Simulation summary

According to r2SCAN+U and HSE06, In2CrVO6 (R3, No. 146) (remark: signs depend on the cell's orientation) has a piezo coefficient d11 of -5.3 pC/N, a piezo coefficient d14 of 5.6 pC/N, a piezo coefficient d15 of -15.1 pC/N, a piezo coefficient d22 of -4.6 pC/N, a piezo coefficient d31 of -1.9 pC/N and a piezo coefficient d33 of 8.2 pC/N.
At the r2SCAN and r2SCAN+rVV10 level, gallium sesquitelluride (Ga2Te3) (I4_1md, No. 109) (remark: signs depend on the cell's orientation) shows an electronic contribution to the Pockels coefficient r33 of -0.90 pm/V, an electronic contribution to the Pockels coefficient r13 of 0.55 pm/V and an electronic contribution to the Pockels coefficient r51 of 0.60 pm/V.